Computed values

AlN, silicon–titanium defect pair (SiAl–TiAl), charge +1, spin 1/2, about C1 symmetry, nucleus: Al with 4 N at 1.86 to 1.95 Å, 3.15 Å from the atom with the most spin / HSE06 (remark: the isotropic part lacks core polarization) / principal ²⁷Al hyperfine value (smallest in size): 7.27 MHz / principal ²⁷Al hyperfine value (middle in size): 7.92 MHz / principal ²⁷Al hyperfine value (largest in size): 10.4 MHz